We ran PBEsol on NaCl-type scandium monoselenide and found that its compression modulus is 92 GPa.
When MgCdZn<sub>2</sub>S<sub>4</sub> in I-4, #82 is calculated with r2SCAN+rVV10, the compression modulus is 71 GPa.
When defect chalcopyrite HgIn<sub>2</sub>Te<sub>4</sub> is calculated with r2SCAN+rVV10, the compression modulus is 29 GPa. Experiment gives HgIn2Te4 (defect stannite, I-42m) a bulk modulus of 29.9 GPa (single crystal, ultrasonic pulse superposition).
We ran r2SCAN on Ca<sub>5</sub>Al<sub>2</sub> in Ibam, #72 and found that its compression modulus is 29 GPa.
When Ag<sub>2</sub>CuSbSe<sub>4</sub> in I-42m, #121 is calculated with r2SCAN, the compression modulus is 54 GPa.
We ran r2SCAN+D4 on TiSCl in Pmmn, #59 and found that its compression modulus is 28 GPa.
When Sr<sub>2</sub>Cu<sub>2</sub>ZrSe<sub>5</sub> in C2/m, #12 is calculated with r2SCAN, the compression modulus is 52 GPa.
When Ca<sub>2</sub>Al<sub>3</sub>Ge in R-3m, #166 is calculated with r2SCAN+rVV10, the compression modulus is 63 GPa.